r2SCAN+rVV10 run on HgNO4H (P2_1/c, monoclinic), electron self-trapping finished: polaron self-trapping energy = 0.04 eV, trap level below the conduction band edge = 1.14 eV, strain energy of the distorted lattice = 1.10 eV, barrier height for site-to-site hopping = 0.04 eV
r²SCAN run on wolframite TaInO4, electron self-trapping finished: polaron self-trapping energy = 0.04 eV, trap level below the conduction band edge = 0.67 eV, strain energy of the distorted lattice = 0.63 eV
r2SCAN+rVV10 run on C6H7NO2S (Pc, monoclinic), electron self-trapping finished: polaron self-trapping energy = 0.43 eV, trap level below the conduction band edge = 1.06 eV, strain energy of the distorted lattice = 0.63 eV, barrier height for site-to-site hopping = 0.13 eV
r²SCAN run on WO3 (P-42_1m, tetragonal), electron self-trapping (remark: The perfect crystal gains by a distortion that a defect or a carrier set off in another calculation, so it is probably unstable at 0 K, and these numbers are for the undistorted form; no self-trapped carrier was found) finished: polaron self-trapping energy = 0.00 eV
r²SCAN run on Ti2Tb2O5S2 (I4/mmm, tetragonal), self-trapped hole polaron (remark: no self-trapped carrier was found) finished: polaron self-trapping energy = 0.00 eV
r²SCAN run on Ir3Ta2MgSb3 (Cc, monoclinic), electron self-trapping (remark: no self-trapped carrier was found) finished: polaron self-trapping energy = 0.00 eV
r2SCAN+rVV10 run on W7MoSe16 (P-6m2), self-trapped hole (remark: no self-trapped carrier was found) finished: polaron self-trapping energy = 0.00 eV
r2SCAN+rVV10 run on As2Se3 (P-1, triclinic), self-trapped hole polaron (remark: no self-trapped carrier was found) finished: polaron self-trapping energy = 0.00 eV
r2SCAN+rVV10 run on Ge2SeS (P21/m), self-trapped hole (remark: no self-trapped carrier was found) finished: polaron self-trapping energy = 0.00 eV
r²SCAN run on WCaBa2O6 (I4/m, tetragonal), electron self-trapping finished: polaron self-trapping energy = 0.20 eV, trap level below the conduction band edge = 1.04 eV, strain energy of the distorted lattice = 0.84 eV
r²SCAN run on Au2BaO4 (I4_1/a, tetragonal), electron self-trapping finished: polaron self-trapping energy = 0.21 eV, trap level below the conduction band edge = 0.75 eV, strain energy of the distorted lattice = 0.54 eV, barrier height for site-to-site hopping = 0.07 eV
r2SCAN+rVV10 run on Sr4SbAsO (I4mm), self-trapped hole (remark: no self-trapped carrier was found) finished: polaron self-trapping energy = 0.00 eV
r2SCAN+rVV10 run on α-BeI2 (Ibam), self-trapped electron (remark: no self-trapped carrier was found) finished: polaron self-trapping energy = 0.00 eV
r²SCAN run on Ba3Bi2P4O16 (C2/c, monoclinic), self-trapped hole polaron finished: polaron self-trapping energy = 1.18 eV, energy level above the valence band maximum = 2.66 eV, strain energy of the distorted lattice = 1.48 eV
r2SCAN+rVV10 run on LaTlGeSe4 (Pbca, orthorhombic), self-trapped hole polaron (remark: no self-trapped carrier was found) finished: polaron self-trapping energy = 0.00 eV
r2SCAN+rVV10 run on Hg3MgS4 (P-43m, cubic), electron self-trapping (remark: no self-trapped carrier was found) finished: polaron self-trapping energy = 0.00 eV